Calculated properties

WMoS2Se2 (P3m1) by DFT (LDA) => formation energy per atom -0.87 eV atom⁻¹
HfZr4S10 (I4/m, #87) by DFT (PBEsol) => formation energy per atom -1.33 eV atom⁻¹
InAl3N4 (P3m1, #156) by DFT (r2SCAN) (remark: doubtful: it includes the strain energy of another functional's geometry) => formation energy per atom -1.20 eV atom⁻¹
TiNbCN (P-6m2, #187) by PET-MAD-S 1.6 (machine-learned potential) => formation energy per atom -1.09 eV atom⁻¹
Sn2ZnO3 (C2/m, #12) by DFT (PBEsol) => formation energy per atom -1.31 eV atom⁻¹
In2BAl3N6 (Cm, #8) by SevenNet-0 (machine-learned potential) => formation energy per atom -0.68 eV atom⁻¹
Ca2FeRh4C4 (Fmmm) by DFT (PBE) => formation energy per atom 0.08 eV atom⁻¹
Sn2GeSiO8 (Pmmm, #47) by MACE-MPA-0 (machine-learned potential) => formation energy per atom -1.90 eV atom⁻¹
Li2Fe2SeO6 (C2/m, #12) by PBE+U => formation energy per atom -1.64 eV atom⁻¹
TiSnS4 (Imma, #74) by MACE-MPA-0 (machine-learned potential) => formation energy per atom -0.80 eV atom⁻¹
La2ScAlO6 (P4/mmm, #123) by DFT (r2SCAN) (remark: doubtful: it includes the strain energy of another functional's geometry) => formation energy per atom -3.62 eV atom⁻¹
TaSiC2 (Pmm2, #25) by DFT (LDA) (remark: doubtful: it includes the strain energy of another functional's geometry) => formation energy per atom 0.44 eV atom⁻¹